DFT results

compound & symmetry & functional & permittivity at 633 nm (ε1) & permittivity at 633 nm (ε2) \\
\hline
CaLaZnGe & F-43m & r2SCAN meta-GGA & 6.4 & 14 \\
YZn3Al & I4mm & r2SCAN meta-GGA & 1.3 & 15 \\
Pd$_2$Cu$_5$Zn & Pbam & r2SCAN meta-GGA & -14 & 15 \\
Sc$_3$Zr$_3$FeSb$_2$ & P$\bar{6}$2m & r2SCAN meta-GGA & 1.2 & 18 \\
La4SnTe2Se & P2/m & r2SCAN+rVV10 & 4.4 & 7.7 \\
YAgIn2 & P4/mmm & r2SCAN meta-GGA & -5.0 & 23 \\
La$_3$PdCu$_2$In$_3$ & P$\bar{6}$2m & r2SCAN meta-GGA & 2.8 & 22 \\
LaCu$_2$Sn$_2$ & I4/mmm & r2SCAN meta-GGA & 2.1 & 16 \\
ScMg$_2$ & P6/mmm & r2SCAN meta-GGA & -9.2 & 12 \\
ZrPd2Cu & Pmmn & r2SCAN meta-GGA & 9.3 & 20 \\
CaRh$_6$Si$_4$ & P$\bar{6}$m2 & r2SCAN meta-GGA & 3.1 & 22 \\
Y$_2$Pt$_5$Ga$_4$ & Fmmm & r2SCAN meta-GGA & -1.6 & 12 \\
TiWB & Cmcm & r2SCAN meta-GGA & 5.2 & 25 \\
ZrPdZn & P63/mmc & r2SCAN meta-GGA & -1.6 & 24 \\
MgIr$_2$Si$_2$ & I4/mmm & r2SCAN meta-GGA & 0.71 & 21 \\
Pd$_3$Cu$_5$ & Cmmm & r2SCAN meta-GGA & -9.5 & 18 \\